Computed values

An O atom (bonded to 2 Ga and 2 Zn; 2.99 Å from the defect) at interstitial H (charge +1; as a hydroxyl; nearest metals Zn at 2.2 Å, Zn at 2.5 Å, Ga at 2.7 Å, Zn at 2.7 Å and Ga at 2.8 Å) in a-Ga-Zn-O (cation ratio Ga:Zn = 1:1) was studied in HSE06 on r2SCAN geometries (remark: such values missed their lab check; a learned potential made the glass; includes a lasting rearrangement of the glass; the sign means little, as η is near 1), where its oxygen-17 quadrupolar coupling C_Q equals -3.06 MHz. An O atom (bonded to 3 In and 1 Zn at 1.93 to 2.39 Å) in a-In-Zn-O (cation ratio In:Zn = 2:1) (defect-free, quenched sample 5) was studied in LAK on r2SCAN geometries (remark: such values missed their lab check; a learned potential made the glass), where its oxygen-17 quadrupolar coupling C_Q equals 2.42 MHz. Within DFT (r2SCAN), an O atom (neighbours Ga at 1.80 Å (which has 4 O), Ga at 1.80 Å (4 O); 2.58 Å from the defect) at an O vacancy with one H 2.9 Å away (charge -1; as H on metal; the missing O was bonded to 3 Ga; the metals nearest to the vacant site are Ga at 1.5 Å, Ga at 1.6 Å, Ga at 2.1 Å, Ga at 3.1 Å and Ga at 3.5 Å) in amorphous Ga-Zn oxide (Ga:Zn = 5:1) (remark: such values missed their lab check; a learned potential made the glass; metals trap two of the electrons) is found to have an oxygen-17 quadrupolar coupling C_Q of -6.75 MHz and a quadrupole asymmetry parameter η of 0.09. An O atom (bonded to 3 In; 3.06 Å from the defect) at an O vacancy (charge 0; the missing O was bonded to 4 In; nearest metals In at 1.9 Å, In at 2.1 Å, In at 2.3 Å, In at 2.8 Å and In at 3.9 Å) in amorphous In2O3 was studied in HSE06 on r2SCAN geometries (remark: such values missed their lab check; a learned potential made the glass; the structure isn't a minimum in HSE06; it may ionize in a larger cell), where its oxygen-17 quadrupolar coupling C_Q equals 4.28 MHz.